DFT results

According to DFT-HSE06, W₆Ni₇ (101̄1) (R3̄m, No. 166) (film thickness 12.1 Å) (remark: doubtful: it includes the strain energy of another functional's geometry) has a γ_surf of 3.20 J m⁻².